Cu7 Zn2, (10-10)-oriented slab, about 12 Å thick, with Ni for the outermost Cu; HISS; work function Φ 4.56 eV
rhombohedral Ag2 La1 Zn1 (11-20) surface (#166), 11.4 Å film; PBEsol; work function Φ 3.71 eV
cubic Ca2 Rh1 (111) surface (#225), 3.9 Å film; MS0; work function Φ 2.66 eV
cubic Pd1 Si1 Sr1 (001) surface (#198), 9.7 Å film; r2SCAN; work function Φ 3.25 eV
Ta5W4Al (P4/mmm), (110) surface, 9.2 Å film; PBEsol; work function Φ 4.88 eV
orthorhombic WP$_{2}$ (100) surface, 7.9 Å film; GAM; work function Φ 4.63 eV
Hf1 Pt1 Se2 Te2, neutral Hf monovacancy in a sheet, 36-atom cell; LDA (remark: doubtful); work function Φ 5.33 eV
tetragonal As2 Mg1 Zr2 (100) surface (#127), 14.6 Å film; SG4; work function Φ 3.94 eV
rhombohedral Bi3 Te4 (#166), two-dimensional (2D) nanosheet, 1 layer; r2SCAN+D3(BJ); work function Φ 4.33 eV
tetragonal Ir1 Pt1 Si2 Y1 (100) surface (#129), 10.2 Å film; HSE06 (remark: doubtful); work function Φ 4.47 eV
hexagonal Be2 Hf1 (11-20) surface (#191), 11.3 Å film; PBEsol; work function Φ 4.31 eV
Fe2 Mn1 Ni2 Pd1, (110)-oriented slab, about 7 Å thick (on the ordered crystal's own axes), with Co for the outermost Mn; HSE06; work function Φ 4.29 eV
IrNi5Zn4 (P4/mmm), (110) surface, 7.4 Å film; r2SCAN; work function Φ 4.75 eV
tetragonal Ag1 Cu2 Mg1 (100) surface (#119), 5.8 Å film; MGGAC (remark: doubtful); work function Φ 4.23 eV
CoNi3 (Imm2), (100) surface, 3.7 Å film; PBEsol; work function Φ 4.59 eV
tetragonal Bi1 Ga1 Ge2 (110) surface (#122), 10.6 Å film; TM; work function Φ 4.24 eV
orthorhombic Mg4 Sn3 (001) surface (#71), 11.3 Å film; PBEsol; work function Φ 3.48 eV
tetragonal Pd2 Sr1 Zr1 (110) surface (#123), 9.6 Å film; r2SCAN+SOC; work function Φ 2.89 eV
monoclinic Nb2 O6 Sc1 (010) surface (#14), 7.1 Å film; HSE06; work function Φ 4.16 eV
Se2 V1, neutral vanadium monovacancy in a sheet, 36-atom cell; r2SCAN (remark: doubtful); work function Φ 4.85 eV
VNiSi (Pnma), (010) surface, 7.0 Å film; r2SCAN (remark: doubtful); work function Φ 4.58 eV
monoclinic ordered ZrSe$_{0.75}$Te$_{1.25}$ (#6), two-dimensional (2D) nanosheet, 2 layers; rev-vdW-DF2; work function Φ 5.10 eV
tetragonal Pd2 V1 Zn1 (110) surface (#123), 3.9 Å film; r2SCAN; work function Φ 4.54 eV
tetragonal Ir5 Sc4 Y1 (110) surface (#123), 9.1 Å film; HSE06; work function Φ 4.05 eV